RPBE on r²SCAN geometries run on orthorhombic nickel monosilicide (Pnma, orthorhombic), solute Ca atoms, chemical-potential range limited by precipitation of the pure elements or by vacancies forming spontaneously, without other compounds as competing phases (remark: the same calculation in r2SCAN missed its lab check; this route is in doubt) finished: equilibrium activation energy Q for diffusion via Si vacancies in the Ni-rich limit, measured from its lowest-energy site = 1.30 eV, Q (V_Si mechanism, equilibrium, Si-rich, from the most stable site) = 2.22 eV
DFT-r2SCAN run on IrSi (Pnma), dissolved Li, rich limits set by the pure elements or spontaneous vacancies, ignoring other compounds (remark: this method missed its lab check) finished: equilibrium activation energy Q for diffusion via Si vacancies in the Ir-rich limit, measured from its lowest-energy site = 2.69 eV, Q (V_Si mechanism, equilibrium, Si-rich, from the most stable site) = 7.04 eV